Formula & Space group & Functional & Result \\
\hline
Ho3TaO7 & C2221 & r2SCAN & n(Ho 5d) per atom summed over filled states 1.2; occupied Ho 5d band center relative to the valence band maximum -2.59 eV; n(Ta 5d) per atom summed over filled states 2.3; occupied Ta 5d band center relative to the valence band maximum -4.13 eV; n(O 2p) per atom summed over filled states 4.9; occupied O 2p band center relative to the valence band maximum -2.19 eV \\
La$_{2}$Zn$_{2}$Al$_{3}$ & C2/m, no. 12 & r2SCAN & n(La 5d) per atom summed over filled states 2.5; normalized first moment of the occupied La 5d projected density of states about E$_{F}$ -1.89 eV; n(La 4f) per atom summed over filled states 0.1; normalized first moment of the occupied La 4f projected density of states about E$_{F}$ -1.30 eV; n(Zn 3d) per atom summed over filled states 9.9; normalized first moment of the occupied Zn 3d projected density of states about E$_{F}$ -7.34 eV \\
SnGe$_{2}$O$_{6}$ & C2/c, no. 15 & r2SCAN & n(Sn 5s) per atom summed over filled states 0.6; occupied Sn 5s band center relative to the valence band maximum -6.68 eV; n(Sn 5p) per atom summed over filled states 0.9; occupied Sn 5p band center relative to the valence band maximum -3.94 eV; n(Ge 4s) per atom summed over filled states 0.5; occupied Ge 4s band center relative to the valence band maximum -7.34 eV \\
PrNiIn4 & Cmcm & r2SCAN & n(Pr 5d) per atom summed over filled states 2.3; normalized first moment of the occupied Pr 5d projected density of states about E$_{F}$ -2.27 eV; n(Ni 3d) per atom summed over filled states 8.9; normalized first moment of the occupied Ni 3d projected density of states about E$_{F}$ -1.87 eV; n(In 5s) per atom summed over filled states 1.1; normalized first moment of the occupied In 5s projected density of states about E$_{F}$ -5.76 eV \\